Computed values

## IrRbCsCl<sub>4</sub>Br<sub>2</sub> (#119), under biaxial strain of +2.4% in the (001) plane
GAM results
computed band gap: 0.00 eV

## Al<sub>4</sub>RuRh<sub>2</sub> (#160), under biaxial strain of +1% in the (0001) plane
r2SCAN+rVV10 results
remark: doubtful: the average over energy may be far from the value at the Fermi level itself, and can even change the other way
average DOS within approximately ±0.2 eV of the Fermi level: 0.624 states/eV per atom